First-principles data

| compound | space group | theory | result |
|---|---|---|---|
| Sr₆Ag₁₆N | Im3̄m | DFT-r2SCAN | avg. Bader charge (Sr) 1.38 e; avg. Bader charge (Ag) -0.39 e; avg. Bader charge (N) -2.03 e |
| Ti₂Fe₂Co₂InGa | P4̄m2 | DFT-r2SCAN | avg. Bader charge (Ti) 1.27 e; avg. Bader charge (Fe) -0.46 e; avg. Bader charge (Co) -0.67 e; avg. Bader charge (In) -0.14 e; avg. Bader charge (Ga) -0.14 e |
| HfTi₅C₅ | C2/m | DFT-r2SCAN | avg. Bader charge (Hf) 2.02 e; avg. Bader charge (Ti) 1.57 e; avg. Bader charge (C) -1.97 e |
| FeNb₂O₆ (iron(II) niobate) | P4₂/mnm | r2SCAN+U | avg. Bader charge (Fe) 1.55 e; avg. Bader charge (Nb) 2.91 e; avg. Bader charge (O) -1.23 e |